DFT results

According to vdW-DF-cx, a neutral Ag self-interstitial in Sn5Ag6 (C2/c) (44-atom cell, Sn-rich) (remark: doubtful: it includes the strain energy of another functional's geometry) has an energy of formation of -0.23 eV.
At the r2SCAN+rVV10 level, neutral Li in an interstitial position in Sn3Br2I4 (P-3m1) (36-atom cell, from the pure elements) shows an energy of formation of -0.44 eV.
At the LDA level, neutral Ar in an interstitial position in K3BP2 (C2/c) (24-atom cell, from the pure elements) (remark: doubtful: it includes the strain energy of another functional's geometry) shows an energy of formation of 0.62 eV.
According to AM05, a neutral missing Ge atom (next to 6 Ni and 3 Ti) in NiTiGe (P31m) (27-atom cell, from the pure elements) (remark: doubtful: it includes the strain energy of another functional's geometry) has an energy of formation of 2.69 eV.
According to HSE, neutral C in an interstitial position in Zn3Cu3Au2 (Pmmm) (32-atom cell, from the pure elements) (remark: doubtful: it includes the strain energy of another functional's geometry) has an energy of formation of 3.31 eV.
At the PET-OMAD-S (machine-learned potential) level, a neutral missing Ga atom in GaPdRhBa2 (P4/nmm) (30-atom cell, from the pure elements) shows an energy of formation of 2.08 eV.
According to GGA-PBEsol, a neutral missing Sb atom (site 1 of 3) in Ga3In4Sb7 (R3) (28-atom cell, from the pure elements) has an energy of formation of 2.36 eV.
At the SevenNet-l3i5 (machine-learned potential) level, neutral C in an interstitial position in Al9CuAgPt (P4mm) (48-atom cell, from the pure elements) shows an energy of formation of 0.85 eV.
At the MACE-MPA-0 (machine-learned potential) level, a neutral Tl self-interstitial in TlHgRbCl6 (P312) (27-atom cell, from the pure elements) shows an energy of formation of -1.19 eV.
At the PET-MAD-S 1.6+D3(BJ) (machine-learned potential) level, neutral Cu in an interstitial position in paraelectric SbSI (24-atom cell, from the pure elements) shows an energy of formation of 0.55 eV.
According to HSE06+D3(BJ), a neutral missing Mo atom (site 3 of 3) in Mo3ZrS7Te (P3m1) (36-atom cell, from the pure elements) (remark: doubtful: it includes the strain energy of another functional's geometry) has an energy of formation of 6.84 eV.
According to PET-OMAD-S (machine-learned potential), a neutral Pd-on-Ti antisite defect in PdMoTi2 (Fm-3m) (32-atom cell, from the pure elements) has an energy of formation of 0.86 eV.